Task: estimate the r²SCAN result for a neutral Cu monovacancy in rhombohedral CuInSn [No. 166] (24-atom cell, μi = μi(pure element)).
Answer: formation energy E_f 0.3 eV

Task: estimate the PBEsol result for a neutral Hf-on-Zr antisite defect (site 2 of 3) in trigonal HfZrCN [No. 156] (36-atom cell, μi = μi(pure element)).
Answer: formation energy E_f -0.1 eV

Q: What does r²SCAN give for a neutral C vacancy (site 1 of 2) in Zr6C3O2 [C2/m] (33-atom cell, from the pure elements)?
A: The formation energy E_f is 3.1 eV.

Q: What does PBEsol give for a neutral Ca monovacancy in orthorhombic CaAuBi [No. 36] (24-atom cell, μi = μi(pure element))?
A: The formation energy E_f is 2.3 eV.

Q: What does r2SCAN+rVV10 give for a neutral native Sr interstitial in trigonal Cs₂SrMnBr₆ [No. 164] (30-atom cell, μi = μi(pure element))?
A: The formation energy E_f is 1.3 eV.

Task: estimate the PBEsol result for a neutral Zn vacancy (4-fold site) in RbZn4P3 [R-3m] (32-atom cell, from the pure elements) (remark: doubtful).
Answer: formation energy E_f 1.0 eV

Task: estimate the PBEsol result for a neutral Cd vacancy (site 2 of 2) in Mg3Cd2HgS6 [Cm] (36-atom cell, from the pure elements).
Answer: formation energy E_f 4.3 eV

Task: estimate the HSE06 result for a neutral native Sn interstitial in tetragonal ordered Sn₀.₁₂₅Ge₀.₂₅Si₀.₆₂₅ [No. 111] (32-atom cell, μi = μi(pure element)) (remark: doubtful: it includes the strain energy of another functional's geometry).
Answer: formation energy E_f 4.7 eV

Q: What does AM05 give for a neutral Al-on-As antisite defect (site 2 of 4) in rhombohedral Al₇P₃As₄ [No. 160] (56-atom cell, μi = μi(pure element)) (remark: doubtful: it includes the strain energy of another functional's geometry)?
A: The formation energy E_f is 3.5 eV.

Task: estimate the r²SCAN result for a neutral Zn vacancy (site 2 of 4) in SrCa3Zn8 [Cm] (36-atom cell, from the pure elements).
Answer: formation energy E_f 1.2 eV

Q: What does r²SCAN give for a neutral Al-on-Pd antisite in Ca2Pt3PdAl4 [P-4m2] (40-atom cell, from the pure elements)?
A: The formation energy E_f is 1.4 eV.

Q: What does optPBE-vdW give for a neutral Ru vacancy (site 1 of 3) in Ti3Ta2NbRu6 [I4mm] (24-atom cell, from the pure elements) (remark: doubtful: it includes the strain energy of another functional's geometry)?
A: The formation energy E_f is 1.5 eV.